Ba2ReGeO6 (P-3m1) by SevenNet-0 (machine-learned potential) -> modulus of rigidity (Hill average) 14.10 GPa, E_VRH 39.75 GPa, Γ-point frequency of the computational cell's topmost phonon branch 635.3 1/cm